Relaxed structures from a DFT study of these cases:
- an S vacancy with added F near the interface of amorphous HfO2 on monolayer WS2
- an S vacancy near the interface of amorphous HfO2 on monolayer WS2

They can include metastable forms and reference structures, such as a clean host or a free molecule. Learned potentials proposed many of the starting structures, and made any amorphous part.

A periodic cell (FH8Hf46O96S31W16, charge +1), relaxed in r2SCAN+rVV10:
198
Lattice="12.6808 0 0 0 10.9819 0 0 0 19.6542" pbc="T T T"
S 1.346 1.336 1.513
S 7.672 1.337 1.493
S 4.5 1.363 1.508
S 10.866 1.351 1.539
S 2.941 4.118 1.537
S 6.067 4.118 1.498
S 9.275 4.084 1.515
S 12.461 4.089 1.524
S 1.362 6.849 1.532
S 10.866 6.832 1.499
S 7.67 6.852 1.511
S 2.924 9.615 1.514
S 6.108 9.613 1.527
S 9.278 9.608 1.534
S 12.461 9.595 1.508
S 4.494 6.873 1.558
W 2.921 0.447 3.064
W 12.452 0.428 3.097
W 6.093 0.45 3.055
W 9.255 0.45 3.086
W 1.368 3.168 3.099
W 4.514 3.193 3.059
W 7.657 3.178 3.056
W 10.864 3.187 3.092
W 2.934 5.935 3.119
W 6.094 5.938 3.089
W 9.262 5.931 3.061
W 12.453 5.928 3.082
W 1.358 8.681 3.09
W 4.516 8.716 3.1
W 7.674 8.679 3.085
W 10.878 8.664 3.062
F 4.517 1.362 4.304
S 7.64 1.367 4.639
S 6.085 4.084 4.635
S 9.249 4.1 4.629
S 7.687 6.847 4.642
S 10.844 6.832 4.62
S 9.283 9.569 4.608
S 12.449 9.57 4.638
S 1.364 1.338 4.654
S 10.84 1.352 4.65
S 2.964 4.072 4.67
S 12.455 4.103 4.652
S 1.347 6.85 4.668
S 4.528 6.871 4.667
S 2.94 9.633 4.659
S 6.095 9.636 4.66
H 9.041 10.104 6.728
H 11.154 7.434 7.125
O 2.465 2.03 7.213
H 9.027 3.423 7.189
O 12.051 2.577 7.32
O 11.864 10.656 7.271
O 12.078 7.516 7.392
O 9.12 10.817 7.37
H 6.278 5.438 7.456
Hf 10.71 1.205 7.598
O 1.579 4.772 7.608
O 6.694 6.314 7.553
O 3.62 6.638 7.62
O 5.31 3.893 7.785
O 4.29 9.799 7.826
O 8.938 2.812 7.939
O 1.885 9.782 7.966
Hf 3.078 0.526 8.332
O 5.15 1.102 8.261
Hf 1.029 2.861 8.343
Hf 3.581 4.748 8.284
O 10.992 4.987 8.356
Hf 12.63 9.291 8.429
O 7.545 8.985 8.489
Hf 0.086 5.823 8.584
Hf 6.566 2.602 8.678
Hf 3.237 8.226 8.652
Hf 5.957 10.215 8.866
O 1.277 7.518 9.065
O 7.478 0.691 9.268
O 1.015 1.122 9.304
Hf 7.182 7.048 9.276
O 9.095 6.441 9.438
O 10.677 8.852 9.424
Hf 9.073 10.066 9.436
O 10.464 0.715 9.483
O 2.963 3.205 9.576
O 7.451 4.418 9.569
Hf 9.584 4.409 9.634
O 5.275 8.092 9.589
O 0.58 4.265 9.913
O 3.68 5.57 10.16
O 3.144 0.187 10.333
O 0.425 9.706 10.376
O 5.92 2.555 10.538
O 12.165 6.552 10.459
O 11.103 3.198 10.595
O 3.037 8.294 10.785
O 5.767 10.582 10.798
O 8.417 8.548 10.868
O 8.535 2.67 11.033
Hf 10.19 7.36 10.963
O 6.484 6.239 11.111
Hf 1.141 0.534 11.206
Hf 0.863 7.936 11.197
Hf 4.598 6.973 11.327
O 8.853 10.941 11.34
Hf 7.078 1.082 11.45
Hf 10.288 1.584 11.356
Hf 2.913 4.006 11.445
O 10.233 5.345 11.402
Hf 6.824 4.18 11.573
Hf 12.179 4.682 11.653
Hf 4.014 10.195 11.875
O 1.499 5.455 11.972
O 1.768 2.319 12.1
O 11.618 8.273 12.149
O 12.025 0.773 12.233
O 4.858 4.29 12.285
O 5.224 8.612 12.504
O 2.052 10.259 12.51
Hf 8.244 9.312 12.784
O 9.262 7.408 13.011
O 4.52 0.644 13.066
O 6.834 2.458 13.06
O 8.175 4.7 13.056
O 1.492 7.902 13.056
O 3.744 6.573 13.174
O 7.117 10.894 13.205
O 9.789 1.712 13.333
O 12.288 3.591 13.386
O 9.939 9.845 13.552
O 2.77 4.04 13.689
O 12.178 6.163 13.662
Hf 1.779 6.088 14.007
Hf 11.048 7.954 14.082
Hf 11.165 0.375 14.172
Hf 1.318 2.611 14.158
O 6.01 5.976 14.221
Hf 8.521 3.042 14.305
Hf 8.044 6.306 14.416
Hf 5.022 7.776 14.358
O 7.179 8.34 14.421
Hf 1.598 9.47 14.403
Hf 5.88 0.912 14.466
Hf 4.627 4.489 14.456
O 12.239 9.598 14.589
O 1.705 0.563 14.692
O 3.554 9.125 14.859
O 4.781 2.532 15.157
Hf 11.554 4.798 15.186
O 9.984 6.189 15.155
O 0.931 4.58 15.339
O 12.434 1.782 15.38
O 1.381 7.549 15.401
O 10.172 3.292 15.491
O 7.805 4.551 15.542
O 3.422 5.827 15.503
O 7.509 1.814 15.559
O 5.705 10.322 15.695
O 10.169 0.563 15.849
O 9.899 8.738 15.912
O 2.264 2.619 16.132
O 11.977 6.59 16.405
O 5.239 7.819 16.392
O 7.843 6.955 16.505
O 5.282 4.525 16.638
Hf 7.081 8.922 16.605
Hf 1.275 0.745 16.741
O 1.638 9.694 16.67
Hf 3.89 9.533 16.87
Hf 11.212 2.12 17.066
Hf 4.23 2.489 17.121
Hf 10.158 7.13 17.126
O 11.82 4.122 17.184
O 8.069 10.552 17.216
O 3.337 0.556 17.332
Hf 1.222 4.012 17.308
Hf 0.82 7.753 17.26
Hf 7.187 5.098 17.353
Hf 10.25 10.202 17.386
O 12.061 0.151 17.45
Hf 7.741 1.589 17.522
Hf 3.799 6.013 17.465
O 3.066 7.939 17.84
O 1.618 5.95 17.878
O 5.795 1.591 17.959
O 0.545 2.246 18.046
O 11.595 8.477 17.967
O 3.245 4.022 18.089
O 9.734 1.321 18.234
O 7.801 3.469 18.195
O 5.647 9.47 18.173
O 9.166 5.684 18.267
O 8.944 8.523 18.29
H 5.842 10.363 18.502
H 9.547 4.871 18.619
O 5.666 6.146 18.554
H 5.825 7.02 18.933
H 8.826 8.309 19.22

A periodic cell (FH8Hf46O96S31W16, charge -1), relaxed in r2SCAN+rVV10:
198
Lattice="12.6808 0 0 0 10.9819 0 0 0 19.6542" pbc="T T T"
S 2.992 9.614 1.44
S 1.378 1.412 1.452
S 4.566 1.432 1.457
S 7.686 1.392 1.534
S 10.916 1.421 1.511
S 6.113 4.143 1.549
S 9.332 4.143 1.509
S 12.525 4.143 1.51
S 1.434 6.866 1.512
S 7.726 6.925 1.509
S 10.925 6.88 1.482
S 12.516 9.642 1.47
S 9.328 9.67 1.51
S 3.043 4.129 1.575
S 4.558 6.912 1.553
S 6.155 9.721 1.56
W 2.991 0.483 2.926
W 12.508 0.484 3.047
W 1.421 8.72 3.037
W 10.936 8.723 3.028
W 9.335 0.505 3.065
W 6.049 0.567 3.12
W 4.592 3.145 3.137
W 1.422 3.208 3.08
W 7.741 3.248 3.072
W 10.926 3.246 3.08
W 3.009 5.973 3.118
W 6.159 6.008 3.089
W 9.323 5.99 3.052
W 12.519 5.976 3.066
W 4.558 8.759 3.076
W 7.737 8.757 3.08
S 1.479 1.36 4.584
S 7.734 1.422 4.632
S 10.916 1.403 4.637
S 6.177 4.171 4.642
S 9.331 4.168 4.633
S 12.522 4.153 4.635
S 1.415 6.909 4.644
S 7.755 6.924 4.633
S 10.911 6.898 4.594
S 9.355 9.632 4.588
S 12.524 9.624 4.585
S 3.003 9.724 4.6
F 5.023 1.699 4.702
S 3.014 4.096 4.683
S 4.586 6.929 4.658
S 6.118 9.7 4.667
H 8.978 10.098 6.685
H 11.283 7.431 6.915
H 8.964 3.396 7.157
O 2.458 2.039 7.258
O 11.86 10.649 7.288
O 12.013 2.576 7.376
H 6.255 5.422 7.416
O 12.122 7.504 7.388
O 9.104 10.768 7.368
Hf 10.682 1.187 7.535
O 1.551 4.751 7.63
O 6.669 6.29 7.56
O 3.609 6.605 7.636
O 5.294 3.869 7.803
O 4.274 9.771 7.839
O 8.895 2.811 7.931
O 1.874 9.758 7.987
Hf 3.066 0.506 8.323
O 5.132 1.078 8.277
Hf 3.556 4.713 8.265
Hf 1.005 2.841 8.361
O 10.981 4.974 8.368
Hf 12.622 9.278 8.423
O 7.528 8.953 8.495
Hf 0.071 5.811 8.581
Hf 6.55 2.579 8.656
Hf 3.225 8.197 8.654
Hf 5.945 10.192 8.855
O 1.27 7.49 9.09
O 7.463 0.664 9.261
O 1 1.096 9.314
Hf 7.162 7.019 9.271
O 10.419 0.718 9.443
O 9.077 6.418 9.438
O 10.668 8.835 9.431
Hf 9.062 10.045 9.414
O 2.953 3.188 9.597
O 7.432 4.402 9.573
Hf 9.565 4.386 9.623
O 5.259 8.061 9.594
O 0.577 4.25 9.938
O 3.654 5.555 10.155
O 3.133 0.17 10.331
O 0.413 9.683 10.382
O 5.914 2.529 10.528
O 12.143 6.533 10.459
O 11.088 3.183 10.595
O 3.027 8.278 10.793
O 5.757 10.554 10.791
O 8.402 8.525 10.867
O 8.523 2.646 11.02
Hf 10.172 7.341 10.957
O 6.468 6.215 11.116
Hf 1.134 0.51 11.206
Hf 0.847 7.912 11.198
Hf 10.275 1.556 11.326
Hf 4.582 6.942 11.325
O 8.84 10.916 11.328
Hf 7.067 1.057 11.435
Hf 2.882 4.001 11.439
O 10.212 5.325 11.4
Hf 6.803 4.153 11.564
Hf 12.155 4.668 11.652
Hf 4.002 10.165 11.863
O 1.473 5.456 11.98
O 1.752 2.298 12.104
O 11.601 8.249 12.149
O 12.007 0.75 12.214
O 4.835 4.271 12.274
O 5.213 8.588 12.501
O 2.045 10.236 12.512
Hf 8.223 9.286 12.778
O 6.817 2.432 13.048
O 8.159 4.674 13.044
O 9.245 7.383 13.008
O 4.507 0.605 13.067
O 1.477 7.885 13.06
O 3.724 6.554 13.172
O 7.105 10.873 13.198
O 9.773 1.691 13.31
O 12.272 3.577 13.383
O 9.919 9.822 13.539
O 2.747 4.028 13.687
O 12.159 6.148 13.67
Hf 1.758 6.073 14.013
Hf 11.025 7.935 14.083
Hf 11.145 0.357 14.157
Hf 1.297 2.594 14.155
O 5.992 5.954 14.206
Hf 8.503 3.014 14.292
Hf 8.027 6.28 14.408
Hf 5.007 7.756 14.356
O 7.163 8.311 14.416
Hf 1.58 9.449 14.405
Hf 5.866 0.881 14.468
Hf 4.606 4.471 14.453
O 12.221 9.582 14.572
O 1.687 0.542 14.684
O 3.532 9.094 14.863
O 4.755 2.504 15.134
Hf 11.534 4.776 15.19
O 9.966 6.164 15.152
O 0.911 4.561 15.34
O 12.41 1.76 15.359
O 1.342 7.531 15.403
O 7.498 1.784 15.546
O 10.154 3.266 15.474
O 7.782 4.523 15.521
O 3.404 5.814 15.498
O 5.683 10.284 15.685
O 10.15 0.535 15.828
O 9.89 8.705 15.896
O 2.238 2.597 16.12
O 11.956 6.555 16.423
O 5.221 7.787 16.384
O 7.828 6.919 16.491
O 5.264 4.5 16.604
Hf 7.06 8.879 16.623
Hf 1.257 0.723 16.733
O 1.619 9.672 16.666
Hf 3.877 9.51 16.874
Hf 11.192 2.089 17.055
Hf 4.208 2.47 17.105
Hf 10.139 7.108 17.13
O 11.796 4.091 17.174
O 8.051 10.52 17.173
O 3.319 0.534 17.308
Hf 1.2 3.988 17.311
Hf 7.18 5.06 17.347
Hf 0.8 7.731 17.27
O 12.044 0.121 17.417
Hf 10.229 10.18 17.381
Hf 7.721 1.549 17.518
Hf 3.783 5.989 17.468
O 3.04 7.911 17.815
O 5.776 1.576 17.902
O 1.597 5.926 17.863
O 0.514 2.216 18.018
O 11.569 8.464 17.95
O 7.821 3.429 18.148
O 3.221 4.003 18.061
O 9.722 1.263 18.209
O 9.139 5.658 18.247
O 5.63 9.409 18.168
O 8.911 8.504 18.27
O 5.652 6.063 18.526
H 5.829 10.238 18.625
H 9.509 4.893 18.704
H 5.804 6.791 19.141
H 8.786 8.338 19.211

A periodic cell (FH8Hf46O96S31W16, charge -2, net moment 1 μB), relaxed in r2SCAN+rVV10:
198
Lattice="12.6808 0 0 0 10.9819 0 0 0 19.6542" pbc="T T T"
S 1.429 1.499 1.427
S 4.591 1.496 1.355
S 3.056 9.696 1.422
S 12.582 9.72 1.446
S 7.739 1.466 1.531
S 10.972 1.501 1.493
S 9.389 4.213 1.501
S 12.591 4.221 1.493
S 1.497 6.948 1.491
S 10.987 6.946 1.467
S 7.783 6.985 1.487
S 9.398 9.739 1.482
S 3.145 4.207 1.587
S 6.161 4.214 1.563
S 4.628 7.015 1.55
S 6.228 9.851 1.575
W 3.046 0.581 2.896
W 9.403 0.567 3.045
W 12.567 0.563 3.025
W 9.379 6.061 3.041
W 12.587 6.053 3.05
W 1.482 8.802 3.019
W 11.003 8.797 3.004
W 6.048 0.749 3.113
W 4.678 3.115 3.128
W 1.489 3.288 3.059
W 7.807 3.322 3.072
W 10.989 3.323 3.067
W 3.071 6.081 3.106
W 6.219 6.102 3.087
W 7.82 8.809 3.056
W 4.622 8.861 3.064
S 1.532 1.445 4.56
S 7.818 1.497 4.64
S 10.973 1.471 4.62
S 6.235 4.246 4.647
S 9.397 4.242 4.626
S 12.592 4.228 4.619
S 1.474 6.994 4.636
S 4.647 7.034 4.647
S 7.819 6.997 4.634
S 10.975 6.974 4.571
S 9.424 9.698 4.562
S 12.585 9.703 4.564
S 3.06 9.82 4.578
S 6.202 9.821 4.629
S 3.107 4.169 4.657
F 5.094 1.747 4.818
H 8.944 10.092 6.667
H 11.366 7.428 6.806
H 8.924 3.381 7.144
O 2.442 2.031 7.274
O 11.846 10.646 7.299
O 11.989 2.571 7.406
H 6.248 5.422 7.372
O 12.136 7.497 7.388
O 9.087 10.741 7.367
Hf 10.657 1.181 7.503
O 1.528 4.739 7.639
O 6.646 6.287 7.565
O 3.593 6.594 7.632
O 5.278 3.856 7.807
O 8.868 2.813 7.934
O 4.256 9.754 7.85
O 1.859 9.742 7.998
Hf 3.538 4.7 8.245
Hf 3.05 0.491 8.324
O 5.112 1.065 8.284
Hf 0.989 2.829 8.372
O 10.97 4.963 8.382
Hf 12.606 9.271 8.425
O 7.509 8.939 8.502
Hf 6.532 2.568 8.647
Hf 0.056 5.804 8.581
Hf 3.211 8.178 8.66
Hf 5.928 10.181 8.853
O 1.259 7.472 9.108
O 7.445 0.651 9.26
O 0.986 1.082 9.323
Hf 7.141 7.005 9.272
O 10.386 0.722 9.424
O 9.058 6.406 9.44
O 10.653 8.827 9.437
Hf 9.046 10.036 9.406
O 2.943 3.181 9.596
O 7.411 4.395 9.577
Hf 9.544 4.374 9.622
O 5.239 8.043 9.601
O 0.578 4.24 9.959
O 3.623 5.556 10.142
O 3.118 0.158 10.335
O 0.398 9.669 10.389
O 5.9 2.516 10.525
O 12.119 6.523 10.459
O 11.073 3.176 10.597
O 3.012 8.268 10.805
O 5.742 10.541 10.792
O 8.385 8.515 10.871
O 8.507 2.635 11.016
Hf 10.151 7.332 10.958
O 6.452 6.205 11.12
Hf 1.119 0.496 11.211
Hf 0.829 7.895 11.205
Hf 10.258 1.544 11.315
Hf 4.563 6.919 11.33
O 8.823 10.905 11.325
Hf 7.05 1.046 11.433
Hf 2.842 4.004 11.424
O 10.189 5.316 11.404
Hf 6.779 4.141 11.562
Hf 12.132 4.664 11.654
Hf 3.986 10.145 11.86
O 1.446 5.471 11.983
O 1.73 2.29 12.104
O 11.987 0.739 12.209
O 11.581 8.236 12.152
O 4.803 4.276 12.258
O 5.201 8.572 12.499
O 2.032 10.228 12.519
Hf 8.2 9.274 12.78
O 6.792 2.423 13.045
O 8.137 4.661 13.041
O 9.225 7.372 13.011
O 4.492 0.576 13.076
O 1.456 7.882 13.069
O 3.7 6.549 13.178
O 7.09 10.865 13.202
O 9.753 1.681 13.303
O 12.254 3.572 13.383
O 9.897 9.811 13.538
O 2.719 4.026 13.68
O 12.137 6.142 13.679
Hf 1.734 6.068 14.02
Hf 11.002 7.927 14.088
Hf 11.122 0.349 14.155
Hf 1.275 2.588 14.155
O 5.97 5.944 14.196
Hf 8.48 3.001 14.291
Hf 4.58 4.466 14.449
Hf 8.004 6.267 14.408
Hf 4.988 7.748 14.359
O 7.144 8.298 14.418
Hf 1.563 9.442 14.413
Hf 5.846 0.864 14.478
O 12.201 9.576 14.568
O 1.665 0.535 14.683
O 3.513 9.085 14.874
O 4.728 2.493 15.12
Hf 11.511 4.767 15.196
O 9.945 6.153 15.154
O 0.888 4.554 15.344
O 12.386 1.752 15.353
O 1.314 7.525 15.411
O 7.481 1.767 15.546
O 10.133 3.256 15.468
O 7.757 4.51 15.516
O 3.378 5.804 15.498
O 5.662 10.269 15.7
O 10.13 0.522 15.825
O 9.873 8.691 15.896
O 2.211 2.591 16.116
O 11.934 6.542 16.435
O 5.199 7.768 16.381
O 7.808 6.9 16.488
O 5.242 4.49 16.585
Hf 7.042 8.855 16.646
Hf 1.237 0.715 16.732
O 1.6 9.665 16.67
Hf 3.865 9.503 16.888
Hf 11.169 2.076 17.055
Hf 4.184 2.467 17.097
Hf 10.118 7.099 17.135
O 11.771 4.079 17.173
O 8.036 10.504 17.157
O 3.3 0.527 17.298
Hf 1.176 3.98 17.316
Hf 0.779 7.724 17.281
O 12.025 0.109 17.406
Hf 7.162 5.041 17.35
Hf 10.208 10.17 17.389
Hf 7.697 1.526 17.525
Hf 3.762 5.981 17.47
O 3.014 7.9 17.81
O 5.755 1.586 17.873
O 1.573 5.919 17.861
O 11.542 8.459 17.949
O 0.489 2.204 18.011
O 3.196 3.999 18.049
O 7.826 3.41 18.123
O 9.707 1.236 18.204
O 9.114 5.65 18.243
O 5.616 9.339 18.182
O 8.876 8.493 18.266
O 5.625 6.021 18.519
H 9.475 4.916 18.756
H 5.821 10.039 18.818
H 5.747 6.643 19.249
H 8.738 8.314 19.204

A periodic cell (FH8Hf46O96S31W16, charge -2, net moment 1 μB), relaxed in r2SCAN+rVV10:
198
Lattice="12.6808 0 0 0 10.9819 0 0 0 19.6542" pbc="T T T"
S 4.598 1.385 1.36
S 7.803 1.399 1.386
S 10.974 1.405 1.505
S 9.36 4.127 1.49
S 12.557 4.131 1.516
S 1.451 6.892 1.519
S 7.742 6.854 1.479
S 10.951 6.86 1.482
S 6.185 9.589 1.45
S 9.373 9.631 1.481
S 12.557 9.635 1.498
S 1.474 1.37 1.569
S 3.053 4.119 1.598
S 6.068 4.103 1.553
S 4.567 6.913 1.559
S 3.006 9.731 1.565
W 6.191 0.497 2.878
W 9.343 0.492 3.015
W 7.747 3.192 3.009
W 9.334 5.963 3.041
W 7.758 8.7 3.024
W 10.959 8.703 3.028
W 12.507 0.456 3.087
W 3.159 0.624 3.125
W 4.548 3.009 3.129
W 1.426 3.222 3.121
W 10.944 3.232 3.072
W 3.016 5.998 3.118
W 6.169 5.981 3.086
W 12.542 5.969 3.072
W 1.425 8.711 3.088
W 4.611 8.761 3.074
S 9.347 9.614 4.549
S 7.674 1.38 4.555
S 10.88 1.389 4.632
S 6.153 4.066 4.617
S 9.31 4.126 4.599
S 7.767 6.895 4.622
S 10.914 6.877 4.591
S 12.519 9.603 4.619
S 3.044 9.71 4.644
S 6.182 9.739 4.576
S 1.403 1.376 4.655
S 3.029 4.141 4.686
S 12.511 4.155 4.653
S 1.427 6.893 4.674
S 4.616 6.929 4.652
F 4.153 1.62 4.799
H 8.952 10.111 6.653
H 11.348 7.459 6.823
H 8.924 3.411 7.136
O 2.458 2.097 7.3
O 11.86 10.681 7.299
O 11.989 2.595 7.396
H 6.241 5.449 7.382
O 12.132 7.532 7.386
O 9.1 10.757 7.356
Hf 10.658 1.204 7.495
O 1.527 4.772 7.644
O 6.655 6.309 7.565
O 3.598 6.612 7.652
O 5.285 3.885 7.815
O 4.268 9.789 7.846
O 8.865 2.838 7.922
O 1.869 9.782 7.992
Hf 3.062 0.533 8.317
O 5.128 1.098 8.274
Hf 3.537 4.713 8.258
Hf 0.979 2.865 8.381
O 10.976 4.993 8.374
Hf 12.619 9.304 8.42
O 7.518 8.964 8.5
Hf 6.548 2.602 8.649
Hf 0.06 5.84 8.579
Hf 3.219 8.214 8.652
Hf 5.941 10.21 8.848
O 1.264 7.512 9.1
O 7.457 0.679 9.254
O 0.99 1.113 9.321
Hf 7.152 7.028 9.27
O 10.39 0.749 9.418
O 9.072 6.437 9.437
O 10.666 8.856 9.436
Hf 9.057 10.061 9.4
O 2.944 3.211 9.619
O 7.424 4.43 9.577
Hf 9.557 4.403 9.62
O 5.252 8.074 9.595
O 0.568 4.276 9.95
O 3.647 5.572 10.158
O 3.13 0.193 10.328
O 0.408 9.706 10.385
O 5.913 2.547 10.525
O 12.136 6.555 10.463
O 11.083 3.203 10.596
O 3.023 8.302 10.793
O 5.753 10.571 10.786
O 8.398 8.542 10.868
O 8.519 2.663 11.008
Hf 10.165 7.361 10.955
O 6.462 6.233 11.123
Hf 1.133 0.532 11.208
Hf 0.84 7.935 11.199
Hf 10.27 1.57 11.309
Hf 4.576 6.961 11.32
O 8.835 10.931 11.319
Hf 7.065 1.073 11.427
Hf 2.879 4.029 11.447
O 10.204 5.345 11.399
Hf 6.798 4.169 11.566
Hf 12.147 4.691 11.655
Hf 3.999 10.184 11.857
O 1.463 5.479 11.989
O 1.748 2.318 12.112
O 11.595 8.27 12.149
O 12 0.77 12.203
O 4.833 4.282 12.28
O 5.209 8.608 12.499
O 2.043 10.255 12.511
Hf 8.217 9.303 12.775
O 6.819 2.447 13.044
O 8.156 4.689 13.043
O 9.242 7.401 13.008
O 4.506 0.622 13.063
O 1.473 7.905 13.062
O 3.72 6.572 13.168
O 7.102 10.891 13.192
O 9.768 1.712 13.297
O 12.27 3.599 13.387
O 9.912 9.844 13.533
O 2.742 4.051 13.695
O 12.154 6.171 13.68
Hf 1.753 6.095 14.019
Hf 11.138 0.381 14.148
Hf 11.017 7.956 14.083
Hf 1.294 2.616 14.158
O 5.989 5.974 14.2
Hf 8.499 3.028 14.296
Hf 8.024 6.296 14.408
Hf 5.004 7.776 14.355
O 7.162 8.326 14.414
Hf 1.572 9.47 14.405
Hf 5.864 0.899 14.466
Hf 4.603 4.494 14.46
O 12.215 9.608 14.56
O 1.685 0.562 14.68
O 3.52 9.102 14.86
O 4.749 2.52 15.131
Hf 11.53 4.795 15.199
O 9.965 6.182 15.153
O 0.909 4.583 15.348
O 12.407 1.778 15.355
O 1.317 7.553 15.406
O 7.495 1.799 15.55
O 10.152 3.283 15.471
O 7.776 4.54 15.517
O 3.401 5.846 15.497
O 5.675 10.288 15.659
O 10.148 0.552 15.819
O 9.9 8.718 15.886
O 2.232 2.617 16.121
O 11.951 6.557 16.45
O 5.214 7.8 16.384
O 7.825 6.934 16.485
O 5.261 4.522 16.586
Hf 7.051 8.891 16.628
Hf 1.255 0.741 16.731
O 1.61 9.691 16.662
Hf 3.868 9.528 16.869
Hf 11.191 2.101 17.055
Hf 4.204 2.487 17.104
Hf 10.133 7.127 17.135
O 8.049 10.536 17.142
O 11.795 4.098 17.176
O 3.318 0.551 17.289
Hf 1.198 4.004 17.32
Hf 0.794 7.749 17.28
O 12.042 0.135 17.404
Hf 7.181 5.076 17.35
Hf 10.225 10.197 17.376
Hf 7.719 1.559 17.531
Hf 3.78 6.012 17.472
O 3.028 7.932 17.809
O 5.773 1.59 17.887
O 1.598 5.944 17.86
O 11.558 8.488 17.946
O 0.515 2.225 18.018
O 7.829 3.441 18.128
O 3.221 4.025 18.05
O 5.613 9.454 18.14
O 9.726 1.264 18.199
O 9.136 5.671 18.236
O 8.891 8.525 18.252
O 5.648 6.057 18.516
H 5.799 10.275 18.617
H 9.497 4.937 18.751
H 8.773 8.4 19.201
H 5.77 6.63 19.285
